According to r2SCAN+SOC, La2Rh2Ag [P2/m] has a DOS near EF (about ±0.2 eV) of 0.522 states/eV per atom.